- Pb₃Si₃N₈ [R3, #146]: B3LYP calculated min. direct gap 1.881 eV
- Ge₂Sn₅C₅ [P3m1, #156]: MACE-MPA-0 (machine-learned potential) (remark: doubtful: it includes the strain energy of another functional's geometry) ΔE_f 1.2 eV per atom
- Ga3As2Sb [Imm2], +1.5% biaxial strain in the (001) plane: PBEsol strain-induced change in total energy 3.186 meV/atom, half-trace of the in-plane stress tensor (compression negative) 1.423 GPa
- WC-type HfS [P-6m2]: PBEsol (remark: without LO-TO splitting) highest-frequency Γ mode without LO–TO splitting 324 cm-1
- CuAsF₄ [Cmmm, #65], under an applied pressure of 9 GPa: PBEsol largest As–ligand distance in the first coordination shell 2.129 angstrom, dilatation ΔV/V -9.131 %
- C [Fmmm, #69], under uniaxial strain of +2% in the [100] direction: GFN1-xTB (tight binding) strain-induced change in total energy 10.98 meV/atom, axial stress under uniaxial loading (tensile positive) 20.34 GPa
- CO₂ [P6₂22, #180]: r2SCAN frequency of the lowest Γ-point optical mode (negative values denote imaginary frequencies) -260.7 cm-1, one-third of the trace of the high-frequency dielectric tensor 3.158
- aluminum zirconium oxide Al₂Zr₂O₇ [C2/m, #12]: LDA calculated min. direct gap 3.510 eV